Task: estimate the vdW-DF-cx result for ScNi₄Pt (Cmmm, orthorhombic) (remark: doubtful: it includes the strain energy of another functional's geometry).
Answer: enthalpy of mixing ΔH_mix from the P6/mmm end members ScNi₅ and ScPt₅ -59.41 meV/atom

Q: What does r2SCAN give for ScNiPt₄ (Cmmm, orthorhombic) (remark: doubtful: the cell and its end members may not have kept one structure)?
A: The enthalpy of mixing ΔH_mix from the P6/mmm end members ScNi₅ and ScPt₅ is -85.05 meV/atom.